Simulation summary

ditantalum nitride (space group P-31m), vacancy-mediated Sc diffusion, on Ta's site, paired with a vacancy of Ta, rich limits set by the pure elements or spontaneous vacancies, ignoring other compounds by r2SCAN meta-GGA (remark: this method missed its lab check; diffusion in real samples may be far faster) → diffusion activation energy at the equilibrium vacancy concentration under Ta-rich conditions 6.30 eV, diffusion activation energy at the equilibrium vacancy concentration under N-rich conditions 4.76 eV
Ge(111), with one H on each top Ge atom, etch step (*Ge)GeH2(OH) + HF(g) + H2O(g) → *GeH + GeH2F(OH)(g) + H2O(g) (HF breaking the last Ge-Ge back bond, with H2O as the proton's relay), 1.25 nm² cell by r2SCAN+rVV10 (remark: its k-points omit Γ, so the gap may be too wide) → theoretical electronic band gap of the thin slab prior to the step, with surface states included 1.49 eV, theoretical HOMO–LUMO gap of the thin slab after the step (including surface states, any gaseous product removed) 1.49 eV
free-standing ZrO2 slab (parent phase: polar orthorhombic Pca21, orientation: (100), cation layers: 6), polar axis c, 1×2 cell, bare, doped with 1 La for Zr and 1 F for O per 51 Å² cell, dopants in the second cation layer by r2SCAN+rVV10 (remark: not checked against measurements; the k-mesh can miss a band edge) → IE (dopant-side face) 8.13 eV, ionization energy I of the face farther from the dopants 7.58 eV, electron affinity Eea of the film face nearer the dopant atoms 4.12 eV, electron affinity (EA) at the face farther from the dopants 3.57 eV, theoretical bandgap (counting any surface states) 4.01 eV
amorphous indium gallium zinc oxide with an atomic ratio of In:Ga:Zn = 2:3:1, O atom (bonded to 3 Ga; 2.55 Å from the defect) at interstitial H (charge -1; as H on metal; nearest metals Ga at 1.5 Å, Ga at 2.4 Å, Ga at 2.8 Å, Ga at 3.1 Å and Ga at 3.3 Å) by r2SCAN meta-GGA (remark: such values missed their lab check; a learned potential made the glass; usually not the lowest form at this charge; includes a lasting rearrangement of the glass) → ¹⁷O quadrupole coupling constant (C_Q) 4.40 MHz, quadrupolar asymmetry parameter ηQ 0.58
4H-SiC (space group P63mc), S on C's site next to interstitial N, 4H polytype, charge -1, on the C site with 4 Si at 1.88 to 1.90 Å, atom: S with 4 Si at 2.08 to 2.28 Å and 1 N at 2.36 Å, part of the defect by PBEsol ΔSCF on r2SCAN geometries (remark: such values missed their lab check, which had only other elements) → S 2p core-level binding energy shift relative to substitutional S on the C site in charge state +2 -2.10 eV
amorphous In-Ga oxide (In:Ga = 1:2), O atom (bonded to 1 In and 2 Ga; 3.34 Å from the defect) at an O vacancy (charge +2; the missing O was bonded to 2 Ga; nearest metals Ga at 1.9 Å, Ga at 2.7 Å, Ga at 2.8 Å, In at 2.8 Å and Ga at 3.1 Å) by LAK on r2SCAN geometries (remark: such values missed their lab check; a learned potential made the glass; the sign means little, as η is near 1) → ¹⁷O quadrupole coupling constant (C_Q) 3.85 MHz
amorphous In-Ga-Zn oxide (In:Ga:Zn = 5:1:3), O atom (bonded to 1 In and 3 Zn; 3.92 Å from the defect) at interstitial H (charge -1; as a hydroxyl; nearest metals Zn at 2.6 Å, In at 2.6 Å, Ga at 2.6 Å, Zn at 2.6 Å and Ga at 2.7 Å) by HSE06 on r2SCAN geometries (remark: such values missed their lab check; a learned potential made the glass; it may ionize in a larger cell; metals trap two of the electrons, and in HSE06 such forms are almost never as stable as charge +1; includes a lasting rearrangement of the glass) → ¹⁷O quadrupole coupling constant (C_Q) 3.19 MHz
OH-terminated α-cristobalite SiO2(101) bearing 4.9 single Si–OH groups per square nanometer, adsorbed product of the step O-ZnCl* + Sb(SiMe3)3 → O-Zn(Sb(SiMe3)2)* + SiMe3Cl (earlier: ZnCl2 binds at O-H and loses Cl as HCl), coverage 0.61 per nm² by r2SCAN on r2SCAN+rVV10 geometries (remark: the product may have lower forms) → adsorbate-induced vacuum level shift relative to the adsorbate-free surface -0.52 eV